compound; symmetry; system; functional; remark; result
Bi3GeVMoO12; P2_1/m, #11; -; DFT-r2SCAN; -; theoretical band gap 2.9 eV
Th2Co2In; P4/mbm, #127; -; DFT-PBEsol; -; formation energy per atom -0.4 eV atom⁻¹
Bi2Te3O12; P-3m1; -; DFT-r2SCAN; -; "elastic shear modulus 42 GPa; Young's modulus (Y) 106 GPa"
ordered W0.5Mo0.5Se2; Pm, #6; -; HSE06+D3; -; formation energy per atom -0.7 eV atom⁻¹
Ta48PdSi15; P1, #1; -; DFT-r2SCAN; -; net spin moment 0.0 μ_B/atom
W9S16; Cmcm; (001) surface, slab: large; the study of adsorption in HSE06 (starting from r2SCAN+rVV10's structures); -; CO adsorption energy (HSE06) -0.55 eV
Al2Si2O7; P-31m, #162; point defect F(i); the study of a defect (r2SCAN, against HSE06's band edges, with one trapped carrier's self-interaction removed); -; "E_form (mid-gap Fermi level, growth conditions favoring the defect) 1.83 eV; interstitial incorporation energy of fluorine from its elemental phase, with the Fermi level at the centre of the band gap -1.32 eV"
PbPd7BrF15; R3, #146; -; r2SCAN0; the magnetic order is undecided; net spin moment 0.1 μ_B/atom